DFT results

* LaVN₂ in I-42d, No. 122: r²SCAN density 6.38 g/cm3, ΔE vs. competing phases 276 meV per atom, E_coh 5.74 eV/atom, total density of states (TDOS) at EF 0.53 per eV per atom
* Ag₂Ni₃Mn₃FePt(AsO₄)₂(PO₄)₄ in P1, No. 1: r²SCAN+U atomic volume 11.6 Å³ per atom
* TiIn₃ in I4/mmm, No. 139: G0W0@r²SCAN G0W0 quasiparticle lifetime of electrons 2 eV above the Fermi level 3.9 fs, G₀W₀ IMFP for 2 eV electrons 1.5 nm, G₀W₀ IMFP for 5 eV electrons 1.3 nm, inelastic lifetime τ of 2 eV holes in the G0W0 approximation 5.4 fs, hole IMFP at 2 eV (G0W0) 4.9 nm
* AgGa₂Si₂As₅ in C2, No. 5: r²SCAN bulk modulus B0 73 GPa
* GeTa₂O₆ in C2/c, No. 15: HSE calculated minimum direct band gap 3.41 eV, calculated electronic band gap Eg with SOC included 3.34 eV
* CaAlTiN3 in Cmcm, (152) surface: r²SCAN (remark: perhaps lowered by a distortion) γ_surf 0.86 J m⁻²
* V2CrFe in Fm-3m, (210) surface, no spin: GGA-PBEsol work function φ 4.25 eV
* Mn₂FeB₄ in Immm, No. 71: r²SCAN formation energy -0.28 eV/atom
* Hf₇TiO₁₆ in P1, No. 1: r²SCAN calculated energy gap 3.46 eV
* ZrNF in P2₁/c, No. 14: r²SCAN with the gap of HSE06, with independent particles extinction coefficient k of the film at 193 nm 0.82, refractive index n of the film at 193 nm 2.47
* Be2TeSe in Pna21, (320) surface: r²SCAN+rVV10 E_vac − E_VBM 5.89 eV
* LaBe₂B₃O₈ in P1, No. 1: r²SCAN+rVV10 bulk modulus B0 183 GPa
* Ra₄Ba₂Hf₅TiO₁₈ in Amm2, No. 38: r²SCAN G-modulus 103 GPa, elastic modulus 255 GPa
* BaPr₂Te₂F₄ in I4/mmm, No. 139, wavelength: 193: HSE HSE06 refractive index at 193 nm 1.26, birefringence at 193 nm from the HSE06 band structure 0.221
* TiSe₃ in P2₁/m, No. 11: r²SCAN+rVV10 net spin moment 0.00 μB/atom
* Po₂Te in C2, No. 5: optB86b-vdW atomic volume 35.9 Å³ per atom
* Co₂NiB (121) surface in Pnma, No. 62: r²SCAN work function φ 4.81 eV
* CsAgCuTaTe4 in Ama2: HSE calculated energy gap 1.97 eV
* ZrNb₁₀N in P4/nmm, No. 129: r²SCAN bulk modulus B0 182 GPa
* Pb₂SiS₄ in Fddd, No. 70: DD-r²SCANH with spin-orbit coupling excess of the smallest direct bandgap over the fundamental bandgap at the DD-r2SCANH level 0.00 eV
* LuRuSi₃ in I4mm, No. 107, spin-orbit: if heavy: Eliashberg theory (on r²SCAN's linear response, with PBEsol's spin-orbit correction) clean-limit coherence length (r2SCAN, with any SOC correction) 110 nm, superconducting gap variation across the Fermi surface (r2SCAN, SOC-corrected where applicable) 47 %, electron–phonon coupling constant times mean square phonon energy (r2SCAN, including any spin–orbit correction) 379 meV²
* Y₂Sc₃Se₅ in R-3m, No. 166: r²SCAN atomic volume 21.8 Å³ per atom
* LuGa₃ (10-10) surface in P6₃/mmc, No. 194: r²SCAN work function φ 4.49 eV
* SrBiFeTiO6 in R3: r²SCAN+U atomic volume 12.4 Å³ per atom